DFT results

At the r²SCAN level, a neutral vacancy on the O sublattice (site 2 of 4) in orthorhombic VNb₂TaO₈ (space group No. 35) (supercell of 24 atoms) shows a mean outward relaxation of the nearest neighbours around the defect of -0.089 Å and a largest atomic shift in the host crystal of 0.160 Å.
According to PBE0@PBE, a neutral Zr-on-Hf antisite (site 1 of 2) in Hf2ZrS3Se3 (space group P3m1) (36-atom cell) has a theoretical maximum bandgap in the neighbourhood of the Fermi energy of 2.148 eV and a theoretical energy of the lowest unoccupied state relative to the highest occupied state of 2.148 eV.